First-principles data

cubic MnAl (space group Pm3̄m), Pt_Mn center, doped with 25% platinum by r2SCAN meta-GGA -> unit-cell parameter a 3.042 Å, ⟨d⟩ from the doped site to its 8 NNs 2.635 Å
HfTaS₂Te₂, freestanding sheet by r2SCAN meta-GGA -> density of electronic states g(E) within roughly 0.4 eV on either side of the Fermi level 0.421 states/eV per atom
orthorhombic Y₂PtSi (space group Amm2) by AM05 -> density of electronic states g(E) within roughly 0.4 eV on either side of the Fermi level 0.660 states/eV per atom
orthorhombic LaYCu₂Hf₄N₈ (space group Amm2) by SOGGA -> mean atomic volume 12.0 Å³/atom